r2SCAN+rVV10 predicts that C7H2BrF4NO (P-1, no. 2) has an elastic constant C44 of 9.6 GPa, an elastic constant C55 of 17.0 GPa, an elastic constant C66 of 10.4 GPa, an elastic constant C14 of 2.8 GPa, an elastic constant C15 of 3.4 GPa and an elastic constant C16 of 3.1 GPa.

r2SCAN+U gives Ba4MnTaO8 (Cmmm, no. 65) (remark: elastically unstable) an elastic constant C11 of 197 GPa, an elastic constant C12 of 68.6 GPa, an elastic constant C13 of 59.6 GPa, an elastic constant C22 of 193 GPa, an elastic constant C23 of 64.9 GPa and an elastic constant C33 of 198 GPa.